At the r²SCAN level, the (001) surface of KAu3Ga4 (P4/mmm) shows a surface energy of 0.48 J/m².
According to r²SCAN, the (102) Zn₂Be₃Te₅ surface (P2₁, No. 4) has a surface energy of 0.34 J/m².
According to r²SCAN, the (101̄) SrCeGd₁₁Cu₃O₂₄ surface (P1, No. 1) (remark: may be polar) has a surface energy of 1.07 J/m².
At the r²SCAN level, the (010) LiZn₅Ti₁₂O₃₀ surface (Amm2, No. 38) shows a surface energy of 0.83 J/m².
At the r²SCAN level, the (100) PrNiRhAs₂ surface (P4/nmm, No. 129) shows a surface energy of 1.05 J/m².
According to r²SCAN, the (120) ScNi₃ surface (Pmc2₁, No. 26) has a surface energy of 2.15 J/m².
At the r²SCAN level, the (303̄1) CoSn-type NiIn surface (non-spin-polarized) shows a surface energy of 1.36 J/m².
According to r²SCAN, the (001) surface of La8PdTa6MoO32 (P1) has a surface energy of 1.11 J/m².